Calculated properties

Compound; Theory; B_0 [GPa]; experimental value
cubic ZnSe; r²SCAN+rVV10; 68; bulk modulus 59.5 GPa